Simulation summary

| Crystal | Symmetry | Case | Theory | Remark | Effective mass of electrons [mₑ] | experiment |
|---|---|---|---|---|---|---|
| orthorhombic Cs3TaO4 | Imm2 | - | HSE06 | - | 0.51 | - |
| ScGe3O6H3 | R3m | - | LDA | - | 0.84 | - |
| rhombohedral NaLaZr2O6 | R3 | at the lattice parameters of NaLaTi2O6 | PBEsol | - | 1.90 | - |
| cubic KAsN2 | Fd-3m | - | r²SCAN+rVV10 | - | 0.25 | - |
| hexagonal diamond Si | P63/mmc | +2.25% shear strain between [11-20] and [0001] | vdW-DF3-opt1 | doubtful | 0.27 | unstrained Si (phase not stated): electron mass 0.19 m_e (smallest effective mass) |
| Mg3Al2O6 | R3m | - | HSEsol | - | 0.37 | - |
| triclinic C4H5BrClN3 | P-1 | - | r²SCAN+D3(BJ) | doubtful | 3.87 | - |
| rhombohedral CsRhS2 | R3m | - | PBEsol | - | 0.49 | - |
| Cs2KRbS6 | Cm | - | LDA | - | 0.68 | - |
| CI3F | Pnma | - | r²SCAN+D3(BJ) | doubtful | 1.95 | - |
| tetragonal Pb2Mg2SSe3 | P4mm | under biaxial strain of +1.5% in the (110) plane | LDA | doubtful | 0.25 | - |
| orthorhombic MgLaLuO4 | Aem2 | at 4 GPa | PBEsol | - | 1.17 | - |
| C8H26Al2N4 | P-1 | +2% biaxial strain in the (001) plane, other dimensions held | r²SCAN+D3(BJ) | - | 1.18 | - |
| tetragonal KGaGeO4 | I-4 | uniaxial strain ε = -3% along [110] | PBEsol | - | 0.52 | - |
| rhombohedral CH6BF4N3 | R3m | at 2 GPa | HSE06+D3 | - | 2.01 | - |
| tetragonal MgMnSe2 | P-4m2 | under biaxial strain of +1% in the (001) plane | PBEsol | - | 1.95 | - |